[GGA-PBEsol] KCuSe (P6_3/mmc), Cu(Se) (q = 0), 24-atom cell, from the pure elements (remark: doubtful): ΔE_f = 4.2 eV
[r²SCAN+SOC] Cu3Sn(100) surface (I4/mmm), 5.7 Å film: work function = 4.5 eV
[HSE] Ru7Rh5 (P3m1), Fe(Rh) (site 4 of 5), 6.67% Fe (remark: doubtful: the cells may be in different spin or electronic states, so their differences needn't come from the stated change): average DOS within approximately ±0.4 eV of the Fermi level = 0.736 states/eV per atom, spin polarization P close to the Fermi level = 0.61 %, total spin moment m_s of the cell = 0.229 μ_B
[PBEsol+DMFT] Zr3TiW2Si4 (Amm2): largest long-lived d-shell local moment in the paramagnetic state = 0.055 μ_B, max. d-shell μ_inst = 1.602 μ_B, quasiparticle mass enhancement = 1.027
[bond-order (force field)] Zn5Cd3Te8 (P1): Voigt–Reuss–Hill shear modulus = 7.23 GPa, VRH-averaged elastic modulus E = 20.16 GPa, ω_max(Γ) of the simulation cell = 257.4 1/cm, energy of mixing ΔE_mix (reference states: ZnTe and CdTe, both in space group I4/m) = 23.34 meV/atom, VRH Poisson's ratio = 0.393, longitudinal acoustic velocity (polycrystalline average) = 2.952 km s⁻¹
[HSE] K3CrO8 (I-42m): calculated max. energy gap near E_F = 3.926 eV, calculated E_LUMO − E_HOMO = 3.926 eV, largest on-site spin moment = 1.414 μ_B
[DFT-LDA] SrB2S4 (Cc), Bi(S) (site 2 of 4), 1 in 24: calculated E_LUMO − E_HOMO = 0.389 eV
[r²SCAN] GaAl2PAs2(100) surface (Immm), 5.4 Å film: surface formation energy = 0.9 J/m²
[GGA-PBEsol] La2ScGe2 (P4/mbm), (100) surface, 11.2 Å film: average DOS within approximately ±0.2 eV of the Fermi level = 1.004 states/eV per atom
[PET-OMat-S+D3(BJ) (machine-learned potential)] In4AlP2As3 (Cm), neutral Al-on-P antisite (next to 1 Al and 3 In), 30-atom cell, from the pure elements: ΔE_f = 2.9 eV
[r²SCAN] Ag3BrI2 (Imm2), (010) surface, 6.7 Å film: average distance from each atom to its closest neighbor = 2.717 Å, slab thickness d between the centres of the outermost atoms = 4.953 Å, minimum distance between any two atoms = 2.676 Å
[GGA-PBEsol] HfTiZr8In2 (C2/m): ΔH_f = -0.1 eV/atom